Formula & Symmetry & System & Method & Remark & Result \\
\hline
ZrPtSn & #216 & -1.5% uniaxial strain parallel to [001] & r²SCAN & without LO-TO splitting & highest-frequency Γ mode without LO–TO splitting 200 1/cm \\
SnCdTe$_2$ & #156 & under biaxial strain of -1.5% in the (0001) plane & rVV10 & without LO-TO splitting & highest-frequency Γ mode without LO–TO splitting 163 1/cm \\
Hf2Ta3MoC6 & P-3m1 & - & SevenNet-l3i5 (machine-learned potential) & - & stiffness matrix element C44 186.8 GPa; Poisson's ratio (Voigt–Reuss–Hill average) 0.290; longitudinal acoustic velocity (polycrystalline average) 6.353 km s⁻¹; shear sound speed (polycrystalline) 3.453 km s⁻¹; Debye temperature from elastic constants 507.7 K \\
Ca$_4$PNBr$_2$ & #10 & - & GGA-PBEsol & doubtful & mean clamped-ion dielectric constant 5.649; orientationally averaged refractive index in the long-wavelength limit 2.377 \\
Ba$_2$RuBO$_6$ & #225 & - & rSCAN & not the ground state & largest local spin magnetic moment μ$_{spin}$ 1.799 μ_B \\
CaPtSn & #129 & - & r²SCAN & - & cell volume per atom 24.5 A^3/atom \\
ordered PtS$_{0.75}$Se$_{1.25}$ & #156 & under biaxial strain of +3% in the (0001) plane & HSE06+D3(BJ) & - & cell volume per atom 18.5 A^3/atom \\
TaNbVN$_3$ & #174 & - & HSE06 & - & calculated bandgap energy 0.00 eV \\
K2Ca2BiAs & P4mm & - & r²SCAN+SOC & doubtful: it includes the strain energy of another functional's geometry & energy of mixing ΔE$_{mix}$ (reference states: KCaAs and KCaBi, both in space group P4/nmm) 14.74 meV atom⁻¹ \\
LaAlPAs & #115 & - & PET-OMAD-S (machine-learned potential) & - & cell volume per atom 28.1 A^3/atom \\
RhPtNiAl3 & P3m1 & - & MACE-MPA-0 (machine-learned potential) & without LO-TO splitting & highest-frequency Γ mode without LO–TO splitting 305 1/cm \\
In$_4$GaP$_2$Sb$_3$ & #160 & under biaxial strain of +2.4% in the (0001) plane & r²SCAN & without LO-TO splitting & highest-frequency Γ mode without LO–TO splitting 304 1/cm \\